Calculated properties

Task: estimate the PBEsol result for magnesium incorporated on the zinc sublattice (next to 1 Pd and 2 Zn) in Ba3Pd2Zn4 (space group C2/m, #12) (site fraction 1/12).
Answer: density of states within about 0.4 eV of the Fermi level 0.615 states/eV per atom

Task: estimate the HSE06 result for chlorine incorporated on the carbon sublattice in trinickel carbide (space group R-3c, #167) (Cl doping level: 12.5%).
Answer: density of states within about 0.4 eV of the Fermi level 0.340 states/eV per atom

Q: What does r2SCAN give for tungsten incorporated on the titanium sublattice in Mo5Pt2Ti (space group P-4m2, #115) (site fraction 1/4)?
A: The density of states within about 0.4 eV of the Fermi level is 0.977 states/eV per atom.

Q: What does r2SCAN give for CuGa4Mg4Pt23 (space group I4/mmm, #139)?
A: The density of states within about 0.4 eV of the Fermi level is 0.631 states/eV per atom.

Task: estimate the r2SCAN+rVV10 result for Ni2Si2Zr (space group I4/mmm, #139).
Answer: density of states within about 0.4 eV of the Fermi level 0.577 states/eV per atom

Task: estimate the r2SCAN+SOC result for silver incorporated on the gold sublattice in AuLaYZn (space group F-43m, #216) (site fraction 1/8).
Answer: density of states within about 0.4 eV of the Fermi level 0.804 states/eV per atom

Task: estimate the PBEsol result for AgCoCu3 (space group I4mm, #107).
Answer: density of states within about 0.4 eV of the Fermi level 0.675 states/eV per atom, spin polarisation near the Fermi level -57.42 % and largest spin moment on one atom 1.611 μB

Task: estimate the PBEsol result for magnesium incorporated on the titanium sublattice in Cu2Ti (space group P6/mmm, #191) (site fraction 1/9).
Answer: density of states within about 0.4 eV of the Fermi level 0.663 states/eV per atom

Task: estimate the r2SCAN result for Ta4AlSi (space group P4/mcc).
Answer: density of states within about 0.4 eV of the Fermi level 0.549 states/eV per atom

Q: What does r2SCAN give for Ag4Ge2La3Sn2 (space group C2/m, #12)?
A: The density of states within about 0.4 eV of the Fermi level is 0.274 states/eV per atom.

Q: What does HSE06 give for cadmium incorporated on the palladium sublattice (next to 4 Ag and 8 Pd) in AgPd3 (space group Cmmm, #65) (site fraction 1/27)?
A: The density of states within about 0.4 eV of the Fermi level is 0.662 states/eV per atom.

Q: What does SOGGA give for a neutral Ag vacancy in BaSrPdAg (space group F-43m) (32-atom cell)?
A: The density of states within about 0.4 eV of the Fermi level is 0.538 states/eV per atom.

Task: estimate the r2SCAN result for Mg3ZnAl3 (space group P63/m) (remark: doubtful).
Answer: density of states within about 0.4 eV of the Fermi level 0.349 states/eV per atom

Q: What does PBEsol give for carbon incorporated on the nitrogen sublattice (site 1 of 4) in Al2GaN2P (space group P3m1, #156) (C doping level: 25%)?
A: The density of states within about 0.4 eV of the Fermi level is 0.137 states/eV per atom.

Q: What does r2SCAN give for Sc6Al2N (space group Fm-3m)?
A: The density of states within about 0.4 eV of the Fermi level is 0.857 states/eV per atom, the shear modulus (Hill average) is 56.16 GPa, the Young's modulus (Hill average) is 137.4 GPa, the elastic constant C11 is 133.6 GPa, the elastic constant C12 is 57.57 GPa and the elastic constant C44 is 72.97 GPa.

Task: estimate the HSE12 result for a neutral sulfur monovacancy in Pd5SSc (space group P4/mmm, #123) (calculated in a cell of 28 atoms).
Answer: density of states within about 0.4 eV of the Fermi level 0.251 states/eV per atom

Task: estimate the LDA result for AuMg2Sn (space group P4/mmm, #123).
Answer: density of states within about 0.4 eV of the Fermi level 0.336 states/eV per atom

Q: What does WC give for tungsten incorporated on the chromium sublattice in Al3CrLa2 (space group P63/mmc, #194) (site fraction 1/6)?
A: The density of states within about 0.4 eV of the Fermi level is 0.731 states/eV per atom, the spin polarisation near the Fermi level is -4.22 %, the net spin moment of the cell is 14.64 μB and the largest spin moment on one atom is 3.596 μB.

Q: What does PBEsol give for W substituting for Nb (site 2 of 2) in Ti2Si3Nb2C7 (space group Cm) (1 in 6)?
A: The density of states within about 0.4 eV of the Fermi level is 0.315 states/eV per atom.

Task: estimate the optB88-vdW result for epsilon-titanium(II) oxide (remark: doubtful: the average over energy may be far from the value at the Fermi level itself, and can even change the other way).
Answer: density of states within about 0.4 eV of the Fermi level 0.260 states/eV per atom

Q: What does HSE06 give for BiMg8 (space group I4/mmm, #139)?
A: The density of states within about 0.4 eV of the Fermi level is 0.350 states/eV per atom.

Q: What does r2SCAN+rVV10 give for a neutral boron monovacancy (site 1 of 2) in B2CoMn (space group Pmc21, #26) (calculated in a cell of 32 atoms)?
A: The density of states within about 0.4 eV of the Fermi level is 0.468 states/eV per atom, the spin polarisation near the Fermi level is -34.72 %, the net spin moment of the cell is 22.61 μB and the largest spin moment on one atom is 2.815 μB.

Task: estimate the HSE06 result for a neutral nitrogen monovacancy (5-fold site) in N8ScZr6 (space group Fm-3m, #225) (calculated in a cell of 30 atoms).
Answer: density of states within about 0.4 eV of the Fermi level 0.154 states/eV per atom

Q: What does HSE12s give for a neutral tantalum monovacancy (site 3 of 3) in MoTa3W3 (space group Cm, #8) (calculated in a cell of 28 atoms)?
A: The density of states within about 0.4 eV of the Fermi level is 0.601 states/eV per atom.

Q: What does PBEsol give for a neutral germanium monovacancy (site 1 of 4) in Ba3Ge16Ir4 (space group Fmmm, #69) (calculated in a cell of 46 atoms)?
A: The density of states within about 0.4 eV of the Fermi level is 0.403 states/eV per atom.

Task: estimate the HISS result for a neutral copper-on-palladium antisite (13-fold site) in Cu2GePd6 (space group P-62m, #189) (calculated in a cell of 27 atoms).
Answer: density of states within about 0.4 eV of the Fermi level 0.271 states/eV per atom

Q: What does PBEsol give for tin incorporated on the copper sublattice (site 2 of 2) in BaCu3O4 (space group Cmmm, #65) (site fraction 1/12) (remark: doubtful: the moment doesn't fit the electron count, so bands are partly filled on this k-mesh)?
A: The density of states within about 0.4 eV of the Fermi level is 0.348 states/eV per atom, the spin polarisation near the Fermi level is -1.72 %, the net spin moment of the cell is 1.256 μB and the largest spin moment on one atom is 0.418 μB.

Task: estimate the HSE06 result for nitrogen incorporated on the sulfur sublattice (4-fold site) in Ag2S6TeV3 (space group P-62m, #189) (N doping level: 16.7%).
Answer: density of states within about 0.4 eV of the Fermi level 0.294 states/eV per atom

Q: What does BEEF-vdW give for a neutral As vacancy (site 2 of 2) in Al4NAs3 (space group C2) (48-atom cell)?
A: The density of states within about 0.4 eV of the Fermi level is 0.159 states/eV per atom.

Task: estimate the r2SCAN+rVV10 result for copper incorporated on the palladium sublattice (4-fold site) in dipalladium silicide (space group P31m, #157) (site fraction 1/18).
Answer: density of states within about 0.4 eV of the Fermi level 0.173 states/eV per atom

Task: estimate the HSE06 result for a neutral palladium monovacancy (site 1 of 2) in IrPd3 (space group I4/mmm, #139) (calculated in a cell of 32 atoms).
Answer: density of states within about 0.4 eV of the Fermi level 0.946 states/eV per atom

Q: What does r2SCAN give for NbPt12Zn3 (space group P4/mmm)?
A: The density of states within about 0.4 eV of the Fermi level is 0.634 states/eV per atom.